Simulation summary

crystal & case & method & remark & VBM relative to the vacuum level above (at 0.41 of the way from Γ to K) [eV] & layer-resolved VBM weight (layer 1, numbered bottom to top) [%] & layer-resolved VBM weight (layer 2, numbered bottom to top) [%] & CBM energy at the M point referenced to the top-surface vacuum level [eV] & layer 1 contribution to the CBM (layers counted from the bottom) [%] & layer 2 contribution to the CBM (layers counted from the bottom) [%] \\
\hline
a bilayer of PtSSe (Se-Pt-S from the bottom) on SnS2 in AbC BcA stacking & sites lettered from the bottom, anions in capitals, strained to a common lattice & r²SCAN+rVV10 & not checked against measurements & -6.652 & 2 & 98 & -5.869 & 98 & 2 \\